Computed values

Q: What does SevenNet-l3i5+D3(BJ) (machine-learned potential) give for CClN (#59) (remark: doubtful: it relaxed to a cell whose proportions differ from the given one's by over 8%)?
A: The E_f is 0.23 eV per atom.

Task: estimate the BLYP result for BaLaBiZrO6 (#146).
Answer: E_f -2.81 eV per atom

Q: What does mBEEF give for In4As3PS4 (#8) (remark: doubtful: it includes the strain energy of another functional's geometry)?
A: The E_f is -0.30 eV per atom.

Task: estimate the PET-MAD-S 1.6 (machine-learned potential) result for TlAuCdS2 (#13).
Answer: E_f -0.50 eV per atom

Q: What does HSE06 give for SrLa2HfO6 (#148) (remark: doubtful: it includes the strain energy of another functional's geometry)?
A: The E_f is -3.49 eV per atom.

Task: estimate the HSE06+D3(BJ) result for SnWS3Se (#160).
Answer: E_f -0.47 eV per atom

Task: estimate the HSE06 result for Nb2ReS3Se3 (#8) (remark: doubtful: it includes the strain energy of another functional's geometry).
Answer: E_f -0.94 eV per atom

Task: estimate the optB88-vdW result for Zr5Se4 (#87).
Answer: E_f -1.17 eV per atom

Q: What does HSE06 give for Ba2Au6Tl5In (#6) (remark: doubtful: it includes the strain energy of another functional's geometry)?
A: The E_f is -0.37 eV per atom.

Task: estimate the MACE-MPA-0 (machine-learned potential) result for Sr4Ni3PdIn4 (#6).
Answer: E_f -0.36 eV per atom

Task: estimate the PET-OMat-S (machine-learned potential) result for Bi2GaSbTe6 (#1) (remark: doubtful: it includes the strain energy of another functional's geometry).
Answer: E_f -0.18 eV per atom

Task: estimate the LDA result for K2PbTa2O7 (I4/mmm).
Answer: E_f -2.68 eV per atom

Q: What does PET-OMat-S (machine-learned potential) give for ordered Zn0.5Hg0.5Se (#115)?
A: The E_f is -0.43 eV per atom.

Task: estimate the SevenNet-0 (machine-learned potential) result for PbSiOSe2 (P212121).
Answer: E_f -1.15 eV per atom

Q: What does PBEsol give for InGa2TiP4 (#111)?
A: The E_f is -0.29 eV per atom.

Q: What does LAK give for ordered WGe0.75Si1.25 (#8)?
A: The E_f is -0.02 eV per atom.

Q: What does MS-PBEl give for NbPd (P4/nmm)?
A: The E_f is -0.33 eV per atom.

Task: estimate the r2SCAN result for BeSrCaFeO6 (F-43m).
Answer: E_f -1.49 eV per atom

Task: estimate the LDA result for MnCu14Sn (#123) (remark: doubtful: it includes the strain energy of another functional's geometry).
Answer: E_f 0.11 eV per atom

Task: estimate the PBEsol result for Sr2LuInTe4 (#74) (C2/m order with 62% unlike pairs).
Answer: E_f -1.23 eV per atom

Q: What does r2SCAN give for TaRhPtZn (#119)?
A: The E_f is -0.66 eV per atom.

Task: estimate the PBEsol result for AuCu3-type ScGa3.
Answer: E_f -0.55 eV per atom

Q: What does PBEsol give for ordered ZrNb2MoSi1.5Ge0.5 (#5)?
A: The E_f is -0.55 eV per atom.

Task: estimate the r2SCAN-L result for MnCu2Ga (#216).
Answer: E_f -0.07 eV per atom

Q: What does MACE-MPA-0 (machine-learned potential) give for Sr2CaHf3O9 (#6)?
A: The E_f is -3.55 eV per atom.

Task: estimate the PBEsol result for HfGeSi2O8 (#143).
Answer: E_f -2.67 eV per atom

Task: estimate the PET-OMAD-S (machine-learned potential) result for Sc5CN4 (#87).
Answer: E_f -1.70 eV per atom

Q: What does r2SCAN+rVV10 give for BaMg3O4 (#65) (remark: doubtful: it includes the strain energy of another functional's geometry)?
A: The E_f is -2.61 eV per atom.

Task: estimate the MACE-MPA-0 (machine-learned potential) result for BaPd2Si (#59).
Answer: E_f -0.69 eV per atom

Q: What does HSE06 give for CsAuS2O8 (#2)?
A: The E_f is -1.32 eV per atom.

Q: What does PBEsol give for IrCo4 (#87)?
A: The E_f is 0.04 eV per atom.

Task: estimate the r2SCAN result for Cs2Se5 (#12).
Answer: E_f -0.72 eV per atom